Simulation summary

* silicon carbide (P6$_3$mc), In_Si at the Si core of the basal-plane 90° Shockley partial dislocation, 4H polytype, Burgers vector 1/3⟨1-100⟩, line along ⟨11-20⟩, glide plane (0001), core structure: glide set, with the single-period reconstruction, one defect per 12.3 Å of line: HSE06 on r2SCAN geometries (remark: not checked against measurements) ground-state charge of the core-segregated defect with E$_F$ at the middle of the band gap -1 e, lowest-formation-energy charge state in the bulk crystal, E$_F$ at midgap -1 e, (+1/-1) transition level above the bulk valence band maximum for the defect at the dislocation core 1.18 eV, charge transition level ε(0/-1) in the bulk, relative to the VBM 0.37 eV